{"compound": "C26H10N4O4", "space_group": "P-1", "method": "HSE06+D3(BJ)", "theoretical band gap [eV]": 0.68}
{"compound": "ordered Sr0.5Ca0.5ZrO3", "space_group": "Pmn2_1", "method": "HSE", "theoretical band gap [eV]": 5.54}
{"compound": "SrCaMgPAs", "space_group": "Cmc2_1", "system": "under biaxial strain of +3.6% in the (100) plane", "method": "DD-PBE0", "theoretical band gap [eV]": 1.76}
{"compound": "FeCo4Mn intermetallic", "space_group": "P6/mmm", "method": "PBEsol+DMFT", "theoretical band gap [eV]": 0.00}
{"compound": "C7H6N2O8", "space_group": "C2", "method": "rVV10", "theoretical band gap [eV]": 2.12}
{"compound": "Pd9CuSn2 intermetallic", "space_group": "P4/mmm", "method": "SOGGA", "theoretical band gap [eV]": 0.00}
{"compound": "monoclinic BaBiO3", "space_group": "C2/m", "system": "-1.5% biaxial strain in the (001) plane", "method": "GGA-PBEsol", "remark": "doubtful: the gap is so narrow that the bands may be crossed or inverted", "theoretical band gap [eV]": 0.04}
{"compound": "niobium nickel silicide (NbNi2Si2)", "space_group": "I4/mmm", "method": "HSE", "theoretical band gap [eV]": 0.00}
{"compound": "NbMo3S7Se", "space_group": "P3m1", "method": "SOGGA", "theoretical band gap [eV]": 0.00}
{"compound": "TiPdPb intermetallic", "space_group": "F-43m", "method": "QSGW", "theoretical band gap [eV]": 0.61}
{"compound": "strontium dioxide", "space_group": "Pnma", "system": "under biaxial strain of -0.8% in the (001) plane", "method": "HSE", "theoretical band gap [eV]": 4.35}
{"compound": "PtPd2Ni6 intermetallic", "space_group": "C2/m", "system": "using the PtPd2Cu6 cell parameters", "method": "r²SCAN", "theoretical band gap [eV]": 0.00}
{"compound": "aluminum bismuth oxide (AlBiO3)", "space_group": "C2/m", "system": "+2% biaxial strain parallel to (001), zero out-of-plane strain", "method": "HSE", "theoretical band gap [eV]": 3.72}
{"compound": "ordered Li0.5Na0.5BiTe2", "space_group": "P2/m", "method": "PBE0", "theoretical band gap [eV]": 2.19}
{"compound": "tantalum rhenium telluride (Ta4ReTe10)", "space_group": "Cm", "system": "+2% biaxial strain parallel to (001), zero out-of-plane strain", "method": "r²SCAN+rVV10", "theoretical band gap [eV]": 0.00}
{"compound": "Pb2SiGe2", "space_group": "R3m", "method": "optB88-vdW", "theoretical band gap [eV]": 0.00}
{"compound": "NiTa2O6", "space_group": "Cmmm", "method": "HSE", "remark": "not the ground state", "theoretical band gap [eV]": 2.98}
{"compound": "cadmium tin telluride (Cd4SnTe5)", "space_group": "Imm2", "method": "HSE", "theoretical band gap [eV]": 1.61}
{"compound": "ordered Mg0.125Cd0.75Zn0.125S", "space_group": "P-42m", "system": "under 2 GPa pressure", "method": "LC-ωPBE", "theoretical band gap [eV]": 7.59}
{"compound": "iron diboride", "space_group": "Pmmn", "method": "PBEsol+SOC", "theoretical band gap [eV]": 0.00}
{"compound": "RhAg6 intermetallic", "space_group": "I4/mmm", "method": "HSE", "theoretical band gap [eV]": 0.00}
{"compound": "Zr2V4TaMoGe4", "space_group": "I4mm", "system": "using the Zr2Ti4TaMoGe4 cell parameters", "method": "GGA-PBEsol", "theoretical band gap [eV]": 0.00}
{"compound": "chromium nitride (Cr8N)", "space_group": "P4_2/mnm", "system": "using the V8N cell parameters", "method": "HSE", "theoretical band gap [eV]": 0.00}
{"compound": "manganese palladium nitride (MnPdN2)", "space_group": "I-42d", "system": "using the MnNiN2 cell parameters", "method": "r²SCAN", "theoretical band gap [eV]": 0.00}